First-principles data

Crystal	Space group	System	Functional	Result
orthorhombic CoNi2Cu2 intermetallic	Imm2, No. 44	-	PBEsol+DMFT	largest lasting moment of a d shell in the paramagnet 1.243 μB; largest instantaneous moment of a d shell 1.714 μB; mass enhancement of the quasiparticles 3.003
rhombohedral Fe3Co2Al3 intermetallic	R3m, No. 160	at a pressure of 12 GPa	GGA-PBEsol	density of states within about 0.2 eV of the Fermi level 0.614 states/eV per atom; spin polarisation near the Fermi level 44.88 %; largest spin moment on one atom 2.303 μB
trigonal LaGaN2 (lanthanum gallium nitride)	P3_121, No. 152	-3.6% axial strain along [0001] at fixed cross-section	HSE	mean distance to the nearest neighbour 2.028 Å; shortest distance from La to its first shell of neighbours 2.455 Å; longest distance from La to its first shell of neighbours 2.486 Å
monoclinic PdPt5 intermetallic	C2/m, No. 12	-0.75% strain applied along the [010] axis	EAM (force field)	volume 14.9 Å³/atom